First-principles data

formula; space group; functional; result
MnNi12Sn3; #123; r2SCAN meta-GGA; "resistivity × MFP, worst axis 27.5 ×10⁻¹⁶ Ω m²; spin polarization of the current 50 %"
CsRbLiI3; #63; r2SCAN + SOC; "valence-band spin splitting Δv 0.00 meV; valence-band spin-splitting coefficient α 0.00 eV Å; magnitude of the conduction-band spin splitting 0.00 meV; spin-splitting strength α in the conduction band 0.00 eV Å"